With r²SCAN, we obtain for CeNi$_2$Al (space group P6$_3$/mmc) a total magnetic moment per atom of 0.00 Bohr magnetons per atom.